Calculated properties

Crystal  Space group  Case  Method  Remark  Result
wurtzite GaN  P63mc  Be on Ga's site next to P on N's site, charge 0, spin 1/2, about Cs symmetry, nucleus: Ga with 3 N at 1.92 to 1.93 Å and 1 P at 2.25 Å, 2.25 Å from the atom with the most spin  PBEsol on HSE06 geometries  -  ⁶⁹Ga quadrupolar coupling constant C<sub>Q</sub> 7.66 MHz; spin-up minus spin-down electron count in the atom's Voronoi cell 0.012 electrons
monoclinic Ga<sub>2</sub>O<sub>3</sub>  -  (Ti<sub>Ga</sub> + O<sub>i</sub>) complex, charge 0, spin 1/2, on the Ga site with 6 O at a mean 2.00 Å, about C1 symmetry, nucleus: Ga with 5 O at 1.85 to 2.01 Å, 2.01 Å from the atom with the most spin  HSE06  this charge is never the stable one  ⁶⁹Ga quadrupolar coupling constant C<sub>Q</sub> 21.5 MHz; EFG asymmetry (V<sub>xx</sub> − V<sub>yy</sub>)/V<sub>zz</sub> 0.16; spin-up minus spin-down electron count in the atom's Voronoi cell -0.010 electrons; net s-electron spin within the atom's projector augmented-wave sphere -0.006 electrons; net p-electron spin within the atom's projector augmented-wave sphere -0.008 electrons; d contribution to the site's PAW-sphere spin magnetisation 0.001 electrons
InGaZnO4  P2/m  Mg on Zn's site next to W on In's site, Ga and Zn ordered in rows, charge +2, spin 1/2, on the In site with 6 O at a mean 2.19 Å, about C1 symmetry, nucleus: Ga with 5 O at 1.85 to 2.11 Å, 3.63 Å from the atom with the most spin  PBEsol on HSE06 geometries  sensitive to the k-mesh  ⁶⁹Ga quadrupolar coupling constant C<sub>Q</sub> 19.7 MHz; spin-up minus spin-down electron count in the atom's Voronoi cell 0.002 electrons
alpha-Al2O3  R-3c  Cl on O's site next to Ga on Al's site, charge +2, spin 1/2, about C1 symmetry, nucleus: Ga with 4 O at 1.80 to 2.11 Å and 1 Cl at 2.33 Å, part of the defect, 2.63 Å from the atom with the most spin  PBEsol on HSE06 geometries  -  ⁶⁹Ga quadrupolar coupling constant C<sub>Q</sub> 44.9 MHz; spin-up minus spin-down electron count in the atom's Voronoi cell 0.001 electrons